Crystal  Case  Theory  SiF3 center-of-mass kinetic energy along the surface normal at 14.8 fs [eV]  SiF3 center-of-mass kinetic energy along the surface normal at 29.8 fs [eV]  SiF3 center-of-mass kinetic energy along the surface normal at 46.3 fs [eV]  SiF3 center-of-mass kinetic energy along the surface normal at 65.8 fs [eV]  SiF3 center-of-mass kinetic energy along the surface normal at 91.3 fs [eV]  SiF3 center-of-mass kinetic energy along the surface normal at 125.8 fs [eV]
H-passivated Si(110) (initially one H per top-layer Si) with HF added at a coverage of 4.8 nm⁻²  recoil ejection of SiF3 from the surface, single trajectory, recoil energy 5.905 eV, whole SiF3 group kicked along the outward surface normal, 1 Si–Si bond to the surface, group's Si atom 1.43 Å below the topmost atom, 1.25 nm² cell, 0 K  r2SCAN molecular dynamics  5.32  4.34  3.32  2.32  1.34  0.52